Calculated properties

compound & space group & theory & number of electrons in occupied 5f states per Pu atom & occupied Pu 5f band centre relative to the VBM [eV] & number of electrons in occupied 4p states per Se atom & occupied Se 4p band centre relative to the VBM [eV] \\
\hline
KTl₃Pu₂Se₆ & C2/m & r2SCAN+rVV10 & 5.1 & -1.48 & 4.5 & -2.11 \\